Calculated properties

Formula  Space group  System  Method  Result
intermetallic MoFeIr<sub>2</sub>  P4/mmm, No. 123  -  MACE-MPA-0 (machine-learned potential)  bulk modulus 290 GPa
intermetallic LiNbFeSn  F-43m, No. 216  +1% equibiaxial strain in (001)  LDA (VWN)  computed band gap 0.61 eV